Simulation summary

Compound & Case & Functional & Remark & Result \\
\hline
RP-type layered perovskite Sr2TiO4 & (001) film clamped to the lattice of SrMoO3, space group Fmm2 & DD-PBE0 on r2SCAN+rVV10 geometries & not checked against measurements & calculated band-gap energy 3.8 eV \\
antipolar orthorhombic Pbca HfO2 with a calcium cation fraction of 6.25% and a compensating oxygen-vacancy concentration of 3.12% of O sites & zero external stress, random alloy modelled by one Hf30Ca2O62 SQS & HSE06 on r2SCAN+rVV10 geometries & not checked against measurements & calculated band-gap energy (counting any defect levels) 5.3 eV \\
TiO2 in the rutile structure with Mg on 1 of the Ti sites and 1 O site left vacant in 8 formula units & film orientation: (001), biaxial strain: 0%, space group: Cm, configuration: lowest in energy found & HSE06 on r2SCAN+rVV10 geometries & not checked against measurements & calculated band-gap energy 3.8 eV \\
antipolar orthorhombic (Pbca) Hf0.5Zr0.5O2 with Cd on 3.12% of the cation sites and compensating vacancies on 1.56% of the O sites & stress-free, one quasi-random Zr16Hf15CdO63 cell & r2SCAN+rVV10 & not checked against measurements & calculated band-gap energy (counting any defect levels) 3.8 eV \\
Hf0.5Zr0.5O2 in the polar orthorhombic Pca2_1 structure with Al replacing 6.25% and Ga replacing 6.25% of the cations, charge-balanced by vacancies on 3.12% of the O sites & zero external stress, random alloy modelled by one Hf14Zr14Al2Ga2O62 SQS & HSE06 on r2SCAN+rVV10 geometries & not checked against measurements; the polar phase is strongly distorted & calculated band-gap energy (counting any defect levels) 5.5 eV \\
rock salt AlN with compensating vacancies on 4.17% of the cation sites and compensating vacancies on 4.17% of the N sites & stress-free, Al46N46 cell & r2SCAN+rVV10 & the same calculation in HSE06 missed its lab check & calculated band-gap energy (counting any defect levels) 1.7 eV \\
Ge-doped t-ZrO2 (P42/nmc, 6.25% Ge on cation sites) & zero external stress, random alloy modelled by one Zr30Ge2O64 SQS & HSE06 & not checked against measurements & calculated band-gap energy (counting any defect levels) 5.8 eV \\
rutile cell of 8 TiO2 formula units in which germanium replaces 1 of the titanium atoms & (110) thin film, +2% in-plane biaxial strain, Cm symmetry & LDA & not checked against measurements; for one orientation of the dopants & calculated band-gap energy 1.8 eV \\
8-formula-unit anatase TiO2 cell containing 2 Al_Ti and 1 oxygen vacancy (V_O) & lowest arrangement found, (101) film at +2% biaxial strain, space group P-1 & DD-PBE0 on r2SCAN+rVV10 geometries & not checked against measurements; for one orientation of the dopants & calculated band-gap energy 4.4 eV \\
Sm-doped tetragonal (P42/nmc) HfO2 with Sm on 18.8% of cation sites and compensating vacancies on 4.69% of O sites & zero external stress, random alloy modelled by one Hf26Sm6O61 SQS & r2SCAN & not checked against measurements; the tetragonal cell is distorted, and is tetragonal only on average; nearer to cubic than to tetragonal; 4f levels left out & calculated band-gap energy (counting any defect levels) 4.6 eV \\
Ga-doped tetragonal (P42/nmc) Hf0.5Zr0.5O2 with Ga on 6.25% of cation sites and compensating vacancies on 1.56% of O sites & epitaxially strained to the (111) plane of the polar phase at +2% biaxial strain, in its own lowest-energy orientation, single Hf15Zr15Ga2O63 SQS & HSE06 on r2SCAN+rVV10 geometries & not checked against measurements; the tetragonal cell is distorted, and is tetragonal only on average & calculated band-gap energy (counting any defect levels) 5.7 eV \\
HfO2 with the monoclinic P21/c crystal structure & epitaxial constraint: polar phase (111), biaxial strain +3%, orientation chosen by lowest energy for this phase & HSE06 on r2SCAN+rVV10 geometries & not checked against measurements & calculated band-gap energy 5.9 eV \\
beryllium- and oxygen-doped cubic rocksalt Al0.75Sc0.25N (4.17% of cation sites and 4.17% of anion sites, respectively) & zero external stress, random alloy modelled by one Al34Sc12Be2N46O2 SQS & PBEsol & the same calculation in HSE06 missed its lab check & calculated band-gap energy (counting any defect levels) 1.8 eV \\
a bilayer of α-In2Se3 (fourfold side up) on α-In2Se3 (fourfold side down) in AbBcA BaCcB stacking & at -4% biaxial strain, sites lettered from the bottom, anions in capitals & HSE06 on r2SCAN+rVV10 geometries & not checked against measurements; a layer's own planes slip at some shifts, so it may keep its form only by symmetry & calculated band-gap energy 1.4 eV \\
wurtzite Al0.67Sc0.33N with La on 12.5% of the cation sites & stress-free, one quasi-random Al26Sc16La6N48 cell, uniform polarization reversal through the layered hexagonal structure & HSE06 on r2SCAN+rVV10 geometries & - & calculated band-gap energy (at the transition state) 2.4 eV \\
Pbcn-phase Hf0.5Zr0.5O2 with Sc substituting 6.25% of the cations, compensated by O vacancies at 1.56% of O sites & epitaxially strained to the (001) plane of the polar phase at -3% biaxial strain, in its own lowest-energy orientation, single Hf15Zr15Sc2O63 SQS & r2SCAN & not checked against measurements & calculated band-gap energy (counting any defect levels) 4.2 eV \\